hybrid DFT (HSE06) run on rutile germanium oxide (space group No. 136), Os_Ge, charge 0, spin 1, about D2h symmetry, nucleus: Ge with 6 O at 1.86 to 1.93 Å, 2.93 Å from the atom with the most spin, mean of 2 alike finished: ⁷³Ge NQCC (eQV_zz/h) = -25.0 MHz, asymmetry of the EFG tensor = 0.75, integrated spin magnetization in the atom's Voronoi volume = -0.002 electrons, s contribution to the site's PAW-sphere spin magnetisation = -0.002 electrons, p contribution to the site's PAW-sphere spin magnetisation = -0.001 electrons
hybrid DFT (HSE06) run on hexagonal La2O3 (space group P-3m1), F on O's site next to Ge on La's site, charge -1, spin 1/2, on the O site with 4 La at a mean 2.39 Å, about C1 symmetry, nucleus: Ge with 2 O at 1.93 to 1.99 Å and 1 La at 3.24 Å, part of the defect and with the most spin (remark: this charge is never the stable one; the sign means little, as η is near 1) finished: ⁷³Ge NQCC (eQV_zz/h) = 49.3 MHz, asymmetry of the EFG tensor = 0.92
r²SCAN on HSE06 geometries run on m-zirconium oxide, Nb_Zr–Ge_Zr complex, charge -2, spin 1/2, about C1 symmetry, nucleus: Ge with 3 O at 1.95 to 2.02 Å, part of the defect, 3.09 Å from the atom with the most spin finished: ⁷³Ge NQCC (eQV_zz/h) = 49.8 MHz, integrated spin magnetization in the atom's Voronoi volume = 0.000 electrons
PBEsol on HSE06 geometries run on wurtzite AlN (space group P63mc), Ge on Al's site next to Hf on Al's site, charge -1, spin 1/2, about Cs symmetry, nucleus: Ge with 3 N at 1.99 to 2.00 Å and 1 Hf at 2.59 Å, part of the defect, 2.59 Å from the atom with the most spin finished: ⁷³Ge NQCC (eQV_zz/h) = 53.0 MHz, integrated spin magnetization in the atom's Voronoi volume = 0.165 electrons
PBEsol on HSE06 geometries run on beta-trisilicon tetranitride (space group No. 176), Si_N–Ge_Si complex, charge +2, spin 1/2, on the N site with 3 Si at a mean 1.74 Å, about Cs symmetry, nucleus: Ge with 5 N at 2.50 to 2.87 Å and 3 Si at 2.50 to 2.83 Å, part of the defect and with the most spin finished: ⁷³Ge NQCC (eQV_zz/h) = -89.5 MHz, integrated spin magnetization in the atom's Voronoi volume = 0.280 electrons
hybrid DFT (HSE06) run on cubic yttrium(III) oxide, H_i–Ge_Y complex, charge +1, spin 1/2, on the Y site with 6 O at a mean 2.28 Å, about C1 symmetry, nucleus: Ge with 3 O at 1.81 to 1.85 Å, part of the defect and with the most spin (remark: this charge is never the stable one) finished: ⁷³Ge NQCC (eQV_zz/h) = -21.1 MHz, asymmetry of the EFG tensor = 0.83, integrated spin magnetization in the atom's Voronoi volume = 0.346 electrons, s contribution to the site's PAW-sphere spin magnetisation = 0.172 electrons, p contribution to the site's PAW-sphere spin magnetisation = 0.148 electrons, d contribution to the site's PAW-sphere spin magnetisation = 0.010 electrons
PBEsol on HSE06 geometries run on alpha-aluminium oxide, Ge_Al–Cl_O complex, charge +1, spin 1/2, about C1 symmetry, nucleus: Ge with 5 O at 1.83 to 2.21 Å and 1 Cl at 2.38 Å, part of the defect and with the most spin (remark: this charge is never the stable one) finished: ⁷³Ge NQCC (eQV_zz/h) = 33.6 MHz, integrated spin magnetization in the atom's Voronoi volume = 0.361 electrons